Calculated properties

DFT-r2SCAN gives a Si dangling bond (backed by three Si) near the interface of SiO2 on Si(001) under 1.5% biaxial compression (distance from interface 2 into the Si: 0.9 Å) (remark: one site in one model; shallow levels aren't counted) a ground-state charge state in the p-type limit (EF at the Si VBM) of 0.00 e and a thermodynamically stable charge state for EF at the Si CBM of -1 e.
TASK predicts that an O vacancy near the interface of Hf0.5Zr0.5O2/SiO2 on Si(001) (3.7 Å into the amorphous Hf0.5Zr0.5O2 from interface 3, the second interface of SiO2 with Hf0.5Zr0.5O2, at a site bonded to 2 Hf + 1 Zr) (remark: one site in one model; shallow levels aren't counted; a lower structure may be missing) has a ground-state charge state in the p-type limit (EF at the Si VBM) of 2 e and a thermodynamically stable charge state for EF at the Si CBM of 0.00 e.
DFT-r2SCAN gives an O vacancy near the interface of HfO2/SiO2 on Si(001) (2.6 Å into the amorphous SiO2 from interface 3, the second interface of SiO2 with HfO2, at a site bonded to 1 Hf + 1 Si) (remark: one site in one model; shallow levels aren't counted) a ground-state charge state in the p-type limit (EF at the Si VBM) of 1 e and a thermodynamically stable charge state for EF at the Si CBM of 0.00 e.
TASK gives a Si vacancy near the interface of Si3N4 on Si(001) (3.8 Å into the Si from interface 1) (remark: one site in one model; shallow levels aren't counted; the defect moves or rebonds away from this site; includes a wider rearrangement of the stack; the carrier is trapped on other atoms nearby) a ground-state charge state in the p-type limit (EF at the Si VBM) of 1 e and a thermodynamically stable charge state for EF at the Si CBM of -2 e.